Calculated properties

Mg3Cd2ZnO6 (space group Amm2) / r²SCAN+rVV10 / transverse acoustic velocity v_T in polycrystalline form 2.893 km s⁻¹ / Debye temperature from elastic wave velocities 419.4 K
NbPt2Cu (space group Pmmm) / PBEsol / transverse acoustic velocity v_T in polycrystalline form 2.538 km s⁻¹ / Debye temperature from elastic wave velocities 345.9 K